Computed values

At the DFT-LDA level, BaCu₃O₄ (Cmmm, #65) shows a net magnetic moment μ of 0.00 μB/atom.
According to r2SCAN meta-GGA, ScFeAu₄ (P4/mmm, #123) (remark: doubtful: the run may have ended in a false, metastable or unconverged electronic or spin state) has a net magnetic moment μ of 0.57 μB/atom.